r2SCAN run on amorphous In-Ga oxide (In:Ga = 2:1), O atom (bonded to 3 In and 1 Ga; to 2 In and 1 Ga without the defect; 3.01 Å from the defect) at interstitial H (charge +1; as a hydroxyl; nearest metals Ga at 2.5 Å, In at 2.7 Å, In at 2.8 Å, Ga at 3.1 Å and In at 3.1 Å) (remark: such values missed their lab check; a learned potential made the glass; includes a lasting rearrangement of the glass) finished: quadrupole coupling C_Q of ¹⁷O = 2.72 MHz, field-gradient asymmetry η = 0.75
r2SCAN run on indium zinc oxide (amorphous, 1 In per 5 Zn), O atom (bonded to 1 In and 3 Zn; 2.87 Å from the defect) at an O vacancy with one H 2.6 Å away (charge +1; as H on metal; the missing O was bonded to 1 In and 3 Zn; the metals nearest to the vacant site are Zn at 2.4 Å, Zn at 2.6 Å, Zn at 2.7 Å, In at 2.9 Å and Zn at 3.1 Å) (remark: such values missed their lab check; a learned potential made the glass; includes a lasting rearrangement of the glass; the sign means little, as η is near 1) finished: quadrupole coupling C_Q of ¹⁷O = -2.00 MHz, field-gradient asymmetry η = 0.97
HSE06 on r2SCAN geometries run on amorphous In-Ga-Zn oxide (In:Ga:Zn = 3:1:2), O atom (neighbours Zn at 1.86 Å (which has 4 O), Zn at 1.95 Å (4 O), Zn at 1.99 Å (4 O), In at 2.45 Å (4 O); 3.61 Å from the defect) at an O vacancy with one H 2.1 Å away (charge -1; as H on metal; the missing O was bonded to 3 In; the metals nearest to the vacant site are In at 1.8 Å, In at 2.1 Å, In at 2.5 Å, In at 3.7 Å and In at 3.7 Å) (remark: such values missed their lab check; a learned potential made the glass; the structure isn't a minimum in HSE06; it may ionize in a larger cell; metals trap two of the electrons, and in HSE06 such forms are almost never as stable as charge +1) finished: quadrupole coupling C_Q of ¹⁷O = 1.86 MHz, field-gradient asymmetry η = 0.59
HSE06 on r2SCAN geometries run on amorphous In-Ga-Zn oxide (In:Ga:Zn = 1:4:1), O atom (bonded to 1 In, 1 Ga and 2 Zn; 2.72 Å from the defect) at an O vacancy with one H 2.5 Å away (charge +1; as H on metal; the missing O was bonded to 3 Ga; the metals nearest to the vacant site are Ga at 1.8 Å, Ga at 2.2 Å, Ga at 2.3 Å, Zn at 2.8 Å and Ga at 3.1 Å) (remark: such values missed their lab check; a learned potential made the glass) finished: quadrupole coupling C_Q of ¹⁷O = -3.00 MHz
r2SCAN run on gallium zinc oxide (amorphous, 1 Ga per 1 Zn), O atom (bonded to 2 Ga and 1 Zn at 1.84 to 1.97 Å), defect-free, quenched sample 6 (remark: such values missed their lab check; a learned potential made the glass; the sign means little, as η is near 1) finished: quadrupole coupling C_Q of ¹⁷O = 3.86 MHz, field-gradient asymmetry η = 0.94
HSE06 on r2SCAN geometries run on amorphous In-Ga-Zn oxide (In:Ga:Zn = 4:1:1), O atom (bonded to 3 In and 1 Zn; 3.30 Å from the defect) at interstitial H (charge -1; as a hydroxyl; nearest metals Zn at 2.4 Å, In at 2.7 Å, In at 3.1 Å, Ga at 3.1 Å and Ga at 3.2 Å) (remark: such values missed their lab check; a learned potential made the glass; it may ionize in a larger cell; metals trap two of the electrons, and in HSE06 such forms are almost never as stable as charge +1; includes a lasting rearrangement of the glass) finished: quadrupole coupling C_Q of ¹⁷O = 2.65 MHz
r2SCAN run on amorphous In-Ga-Zn oxide (In:Ga:Zn = 1:1:4), O atom (bonded to 1 In and 3 Zn; 3.65 Å from the defect) at an O vacancy with one H 2.9 Å away (charge -1; as H on metal; the missing O was bonded to 4 Zn; the metals nearest to the vacant site are Zn at 1.1 Å, Zn at 1.6 Å, Zn at 2.2 Å, Zn at 3.2 Å and Zn at 3.3 Å) (remark: such values missed their lab check; a learned potential made the glass; metals trap two of the electrons, and in HSE06 such forms are almost never as stable as charge +1; includes a lasting rearrangement of the glass) finished: quadrupole coupling C_Q of ¹⁷O = 1.68 MHz, field-gradient asymmetry η = 0.48
LAK on r2SCAN geometries run on indium gallium oxide (amorphous, 1 In per 1 Ga), O atom (of a hydroxyl; neighbours Ga at 1.94 Å (which has 6 O), In at 2.09 Å (4 O); H at 1.002 Å; 1.0 Å from the defect) at interstitial H (charge -1; as a hydroxyl; nearest metals Ga at 2.3 Å, In at 2.6 Å, In at 2.7 Å, Ga at 2.7 Å and Ga at 2.7 Å) (remark: such values missed their lab check; a learned potential made the glass; metals trap two of the electrons, and in HSE06 such forms are almost never as stable as charge +1; includes a lasting rearrangement of the glass) finished: quadrupole coupling C_Q of ¹⁷O = 6.64 MHz, field-gradient asymmetry η = 0.23